First-principles data

r2SCAN+rVV10 predicts that polar orthorhombic (Pca21) HfO2 with uncompensated vacancies on 6.25% of the O sites (stress-free, Hf32O60 cell, uniform polarization reversal through the tetragonal structure) (remark: this method missed its lab check; real films switch at far lower fields) has an intrinsic coercive field from the path's steepest slope (forward) of 18.1 MV/cm and an intrinsic coercive field from the path's steepest slope (backward) of 18.1 MV/cm. DFT-LDA predicts that polar orthorhombic (Pca21) HfO2 with Al on 6.25% of the cation sites and compensating vacancies on 1.56% of the O sites ((111) film at +1% biaxial strain, one quasi-random Hf30Al2O63 cell, uniform polarization reversal through the tetragonal structure) (remark: the same calculation in r2SCAN+rVV10 missed its lab check; the tetragonal structure is distorted; real films switch at far lower fields) has an intrinsic coercive field from the path's steepest slope (forward) of 12.1 MV/cm and an intrinsic coercive field from the path's steepest slope (backward) of 7.8 MV/cm. DFT (r2SCAN) gives Pca2₁ Hf0.5Zr0.5O2 with 3.12% Pb on cation sites, compensated by vacancies on 1.56% of O sites (zero stress, one Zr16Hf15PbO63 SQS supercell, coherent switching, oxygen moving across the cation planes, Pbcm pathway) (remark: the same calculation in r2SCAN+rVV10 missed its lab check; real films switch at far lower fields) an intrinsic coercive field from the path's steepest slope (forward) of 15.8 MV/cm and an intrinsic coercive field from the path's steepest slope (backward) of 15.7 MV/cm. DFT (r2SCAN) predicts that polar orthorhombic (Pca21) HfO2 with C on 6.25% of the cation sites (stress-free, one quasi-random Hf30C2O64 cell, uniform polarization reversal with oxygen crossing the cation planes, through Pbcm) (remark: the same calculation in r2SCAN+rVV10 missed its lab check; real films switch at far lower fields) has an intrinsic coercive field from the path's steepest slope (forward) of 34.2 MV/cm and an intrinsic coercive field from the path's steepest slope (backward) of 31.4 MV/cm. DFT-LDA gives w-Al0.75Sc0.25N:In with In at 12.5% of cation sites (stress-free, one Al30Sc12In6N48 SQS, homogeneous ferroelectric reversal along the path through the layered-hexagonal nonpolar reference) (remark: the same calculation in r2SCAN+rVV10 missed its lab check; real films switch at far lower fields) an intrinsic coercive field from the path's steepest slope (forward) of 15.9 MV/cm and an intrinsic coercive field from the path's steepest slope (backward) of 15.8 MV/cm. DFT (r2SCAN) predicts that ZrO2:(La,Ta) in the polar Pca2₁ phase, on 3.12% and 3.12% of cation sites respectively (zero pressure, single Zr30LaTaO64 SQS realization, uniform (no nucleation or domain walls) switching through the tetragonal phase) (remark: the same calculation in r2SCAN+rVV10 missed its lab check; real films switch at far lower fields) has an intrinsic coercive field from the path's steepest slope (forward) of 10.1 MV/cm and an intrinsic coercive field from the path's steepest slope (backward) of 9.0 MV/cm. DFT-LDA gives w-AlN:B with B at 20.8% of cation sites (stress-free, one Al38B10N48 SQS, homogeneous ferroelectric reversal along the path through the layered-hexagonal nonpolar reference) (remark: the same calculation in r2SCAN+rVV10 missed its lab check; real films switch at far lower fields) an intrinsic coercive field from the path's steepest slope (forward) of 37.0 MV/cm and an intrinsic coercive field from the path's steepest slope (backward) of 36.3 MV/cm. DFT (PBEsol) predicts that w-GaN:Lu with Lu at 33.3% of cation sites (stress-free, one Ga32Lu16N48 SQS, homogeneous ferroelectric reversal along the path through the layered-hexagonal nonpolar reference) (remark: the same calculation in r2SCAN+rVV10 missed its lab check; real films switch at far lower fields) has an intrinsic coercive field from the path's steepest slope (forward) of 20.4 MV/cm and an intrinsic coercive field from the path's steepest slope (backward) of 20.5 MV/cm. DFT (PBEsol) gives ZrO2:(Y,Mo) in the polar Pca2₁ phase, on 12.5% and 6.25% of cation sites respectively (zero stress, one Zr26Y4Mo2O64 SQS supercell, coherent switching, oxygen moving across the cation planes, Pbcm pathway) (remark: the same calculation in r2SCAN+rVV10 missed its lab check; real films switch at far lower fields) an intrinsic coercive field from the path's steepest slope (forward) of 16.1 MV/cm and an intrinsic coercive field from the path's steepest slope (backward) of 16.6 MV/cm. DFT-LDA gives polar orthorhombic (Pca21) ZrO2 with In on 12.5% of the cation sites and Ta on 12.5% of the cation sites (stress-free, one quasi-random Zr24In4Ta4O64 cell, uniform polarization reversal with oxygen crossing the cation planes, through Pbcm) (remark: the same calculation in r2SCAN+rVV10 missed its lab check; real films switch at far lower fields) an intrinsic coercive field from the path's steepest slope (forward) of 16.2 MV/cm and an intrinsic coercive field from the path's steepest slope (backward) of 14.3 MV/cm. r2SCAN+rVV10 predicts that w-ZnO:Mg with Mg at 33.3% of cation sites ((0001) layer under equibiaxial strain of +3%, one Zn32Mg16O48 special quasi-random cell, domain-wall-free polarity inversion through the h-BN-like layered structure) (remark: this method missed its lab check; real films switch at far lower fields) has an intrinsic coercive field from the path's steepest slope (forward) of 8.7 MV/cm and an intrinsic coercive field from the path's steepest slope (backward) of 8.6 MV/cm. DFT-LDA predicts that w-AlN:B with B at 4.17% of cation sites (stress-free, one Al46B2N48 SQS, homogeneous ferroelectric reversal along the path through the layered-hexagonal nonpolar reference) (remark: the same calculation in r2SCAN+rVV10 missed its lab check; real films switch at far lower fields) has an intrinsic coercive field from the path's steepest slope (forward) of 30.3 MV/cm and an intrinsic coercive field from the path's steepest slope (backward) of 30.2 MV/cm. DFT-LDA gives Mg-Si co-doped wurtzite AlN with 4.17% Mg and 4.17% Si on the cation sites (stress-free, one Al44Mg2Si2N48 SQS, homogeneous ferroelectric reversal along the path through the layered-hexagonal nonpolar reference) (remark: the same calculation in r2SCAN+rVV10 missed its lab check; real films switch at far lower fields) an intrinsic coercive field from the path's steepest slope (forward) of 28.8 MV/cm and an intrinsic coercive field from the path's steepest slope (backward) of 28.9 MV/cm. DFT-LDA gives Pca2₁ HfO2 with 3.12% Be on cation sites, compensated by vacancies on 1.56% of O sites (zero stress, one Hf31BeO63 SQS supercell, coherent switching, oxygen moving across the cation planes, Pbcm pathway) (remark: the same calculation in r2SCAN+rVV10 missed its lab check; real films switch at far lower fields) an intrinsic coercive field from the path's steepest slope (forward) of 25.9 MV/cm and an intrinsic coercive field from the path's steepest slope (backward) of 17.3 MV/cm. r2SCAN+rVV10 predicts that Li-Nb co-doped wurtzite GaN with 12.5% Li and 12.5% Nb on the cation sites (stress-free, one Ga36Li6Nb6N48 SQS, homogeneous ferroelectric reversal along the path through the layered-hexagonal nonpolar reference) (remark: this method missed its lab check; real films switch at far lower fields) has an intrinsic coercive field from the path's steepest slope (forward) of 20.9 MV/cm and an intrinsic coercive field from the path's steepest slope (backward) of 20.0 MV/cm. DFT (PBEsol) gives polar orthorhombic (Pca21) Hf0.5Zr0.5O2 with Gd on 6.25% of the cation sites and compensating vacancies on 1.56% of the O sites ((111) film at 0% biaxial strain, one quasi-random Hf15Zr15Gd2O63 cell, uniform polarization reversal with oxygen crossing the cation planes, through Pbcm) (remark: the same calculation in r2SCAN+rVV10 missed its lab check; real films switch at far lower fields) an intrinsic coercive field from the path's steepest slope (forward) of 17.7 MV/cm and an intrinsic coercive field from the path's steepest slope (backward) of 16.8 MV/cm.